RPBE//rev-vdW-DF2 predicts that the MoHOF3 + H → MoOF3 + H2 reaction with all species adsorbed on Mo(110) (remark: only an estimate, as no saddle converged) has a ΔE‡ from the separately adsorbed reactants of 0.86 eV.
RPBE//rev-vdW-DF2 predicts that the reaction cod* + O* → cyclo[CCH2CH2CHCHCH2CH2CH]* + OH* on Rh(211) (cod: 1,5-cyclooctadiene) has a ΔE‡ from the separately adsorbed reactants of 1.48 eV.
rev-vdW-DF2 predicts that Me-amd* + CH3CH2OH* → HMe-amd* + CH3CH2O* on the Ru(0001) surface (HMe-amd: N,N'-dimethylacetamidine, Me-amd: N,N'-dimethylacetamidinate) (remark: this method missed its lab check) has a ΔE‡ from the separately adsorbed reactants of 0.22 eV.
RPBE//rev-vdW-DF2 gives the reaction Ir(hfac)* + O* → Ir* + CF3C(O)2CHC(CF3)O* on Ir(211) (hfac: hexafluoroacetylacetonate) (remark: the barrier may be too low, as DFT didn't follow the whole path; a much lower path may exist) a ΔE‡ from the separately adsorbed reactants of 2.64 eV.
rev-vdW-DF2 predicts that the reaction Si3H8* + Cl* → SiH3SiH2SiH2* + HCl* on Mo/Si-terminated tetragonal MoSi2(110) (remark: this method missed its lab check; an adsorbate has partly split) has a ΔE‡ from the separately adsorbed reactants of 1.10 eV.